* Fe2Co2PtNi [P-3m1], (10-10) surface, 3.5 Å film: BEEF-vdW (remark: doubtful: it includes the strain energy of another functional's geometry) surface energy 2.04 J/m²
* WSTe, neutral S vacancy defect in a sheet, cell size N_atoms = 36: DFT-PBEsol electron affinity 4.00 eV
* Li4Ba3Bi4 [C2/m], neutral Bi vacancy (6-fold site), 33-atom cell, from the pure elements: r2SCAN+SOC (remark: doubtful: it includes the strain energy of another functional's geometry) formation energy 2.92 eV
* CsHBr2 [I4/mcm]: SCAN volume 34.4 Å³ per atom
* Pt2S2SeTe [P2/m], neutral S-on-Te antisite, 24-atom cell, from the pure elements: rVV10 formation energy -0.25 eV
* Hg6SSe2Te3 [P1], I substituting for Te (site 1 of 3), 1 in 9: r2SCAN+SOC (remark: doubtful: it includes the strain energy of another functional's geometry) substitution energy -0.01 eV
* trigonal AgCuAl2 [P3m1], substitutional Zn impurity at the Al site (next to 3 Ag and 9 Al), 1/18 substitution: DFT (r2SCAN) density of states within about 0.4 eV of the Fermi level 0.266 states/eV per atom
* trigonal HfWN(11-20) surface [P3m1], 4.7 Å thick film: DFT (r2SCAN) density of states within about 0.2 eV of the Fermi level 0.475 states/eV per atom
* orthorhombic TaNiSi(100) surface [Pnma], 9.2 Å thick film: MVS work function 4.98 eV
* tetragonal Li2InAlSe4 [I-42m], neutral antisite In on the Al sublattice, cell size N_atoms = 40: DD-RSH-CAM computed widest gap near the Fermi level 3.127 eV, computed gap between filled and empty levels 3.127 eV
* CaAuAl2 [Cmcm], (001) surface, 14.0 Å film: r2SCAN+SOC density of states within about 0.2 eV of the Fermi level 0.524 states/eV per atom
* triclinic La4BiSb2Te [P-1]: PET-OMat-S (machine-learned potential) bulk modulus 50 GPa
* Sn2Si5 [P1], P substituting for Si (site 7 of 10), 1 in 20: DFT (LDA) (remark: doubtful: it includes the strain energy of another functional's geometry) substitution energy 0.29 eV
* monoclinic SnSSe [C2/c]: HISS (remark: doubtful) mean electron effective mass 0.40 electron masses
* tetragonal ZrRhAl5 [P4/mmm], substitutional Zn impurity at the Al site (12-fold site), 5% Zn-doped: r2SCAN+SOC density of states within about 0.4 eV of the Fermi level 0.258 states/eV per atom
* rhombohedral Sr3Lu4O9 [R3]: MACE-MPA-0 (machine-learned potential) elastic constant C44 43.34 GPa, highest zone-centre vibration of the computed cell 638.3 cm⁻¹, Poisson's ratio (Hill average) 0.293, longitudinal speed of sound in a polycrystal 5.109 km/s, transverse speed of sound in a polycrystal 2.763 km/s, elastic Debye temperature 368.4 K
* monoclinic Sr2AlBiO6 [P2_1/c], neutral O vacancy defect (site 2 of 3), 40-atom cell, chemical potentials of the pure elements: MACE-MPA-0 (machine-learned potential) formation energy 1.47 eV
* orthorhombic In3GaAs4 [Amm2], substitutional S impurity at the As site (site 4 of 5), 1/16 substitution: r2SCAN+rVV10 computed gap between filled and empty levels 0.000 eV
* orthorhombic Cd3S2Se(010) surface [Fdd2], 18.8 Å thick film: Stillinger-Weber (force field) surface energy 0.86 J/m²
* tetragonal V4CrMn3 [P4/mmm]: r2SCAN+rVV10 (remark: doubtful: the average over energy may be far from the value at the Fermi level itself, and can even change the other way) density of states within about 0.4 eV of the Fermi level 0.519 states/eV per atom
* orthorhombic SrO2(110) surface [Immm], 9.1 Å thick film: DFT (r2SCAN) ionization potential 4.09 eV
* ZrPt2Si2 [P4/nmm]: DFT-PBEsol formation energy -0.97 eV per atom
* SnSi3O8 [P-4m2]: MVS (remark: doubtful) hole mass (harmonic mean over directions) 2.264 m_e
* tetragonal CaY2Ru [P4/mmm]: r2SCAN+rVV10 density of states within about 0.2 eV of the Fermi level 0.643 states/eV per atom